We ran HSE06 with spin–orbit coupling on the In0.375Ga0.625As0.4375Sb0.5625/AlSb heterojunction, strained to InAs (001) and found that its electron barrier from the first layer into the second is 0.882 eV, its hole barrier from the first layer into the second is 0.214 eV, its calculated first layer's gap is 0.323 eV and its calculated second layer's gap is 1.42 eV.
We ran r2SCAN+rVV10 with HSE06 band edges on the Ti-terminated tetragonal perovskite-structured PbTiO3(100)/Ni(001) interface and found that its electron barrier is 0.877 eV.
When Fm-3m Ag(110) on Fd-3m ZnGa2O4(110), fit 2 is calculated with r2SCAN+rVV10 (remark: this method failed a lab check: work of separation), the work of separation is 1.05 J/m².
When trigonal TiS2(0001)/hexagonal WSe2(0001) is calculated with r2SCAN+rVV10 with HSE06 band edges, the valence offset (film less substrate) is -0.0306 eV and the conduction offset (film less substrate) is -0.832 eV.
We ran r2SCAN on the (310) surface of Hf3P (I-4) and found that its surface energy is 2.15 J/m².
When cubic LiI(100)/orthorhombic Sr3Sn2O7(100) is calculated with r2SCAN+rVV10 with HSE06 band edges, the valence offset (film less substrate) is 2.23 eV and the conduction offset (film less substrate) is 3.06 eV.
When an Er/InAs(100) Schottky contact is calculated with r2SCAN with HSE06 band edges (remark: this method failed a lab check: a barrier's change between two contacts on one III–V crystal; this method failed a lab check: a barrier's change between two nitrides or other such compounds on Si or Ge; 4f levels left out), the electron barrier is -0.734 eV and the hole barrier is 0.983 eV.
When orthorhombic DyCl3(001) on an orthorhombic Sr3Sn2O7(100) substrate is calculated with r2SCAN+rVV10, the work of separation is 0.255 J/m², the shortest distance across is 3.19 Å and the interface dipole is 0.0773 eV.
When cubic PdAs2(100) on a cubic BaSnO3(100) substrate is calculated with r2SCAN+rVV10 (remark: this method failed a lab check: work of separation), the work of separation is 1.31 J/m².
When cubic CaF2(110) on a cubic GaP(110) substrate is calculated with r2SCAN+rVV10, the work of separation is 0.807 J/m², the shortest distance across is 2.03 Å and the interface dipole is -2.68 eV.
When orthorhombic SrNbO3(010) on a cubic Ag(100) substrate is calculated with r2SCAN+rVV10, the work of separation is 1.35 J/m², the shortest distance across is 2.52 Å and the contact potential is -2.27 eV.
When the GaP0.3125Sb0.6875/In0.0625Al0.9375P heterojunction, strained to In0.082Ga0.918As (001) is calculated with HSE06 with spin–orbit coupling, the electron barrier from the first layer into the second is -0.510 eV, the hole barrier from the first layer into the second is 1.54 eV, the calculated first layer's gap is 0.817 eV and the calculated second layer's gap is 1.85 eV.
We ran r2SCAN+rVV10 on F-43m LiZnP(110) on Pm-3m BaSnO3(110) and found that its work of separation is 1.37 J/m², its shortest distance across is 1.91 Å and its interface dipole is -0.0877 eV.
We ran r2SCAN on a MoSi2/BeTe(110) Schottky contact and found that its interface energy is 2.09 J/m².
We ran r2SCAN+rVV10 on P-3m1 La2O3(0001) on P-3m1 Ge2As2Te5(0001) and found that its work of separation is 0.436 J/m², its shortest distance across is 3.55 Å and its interface dipole is -0.158 eV.
We ran r2SCAN+rVV10 on tetragonal In(110) on a tetragonal CaGeN2(110) substrate (remark: this method failed a lab check: work of separation) and found that its work of separation is 1.05 J/m².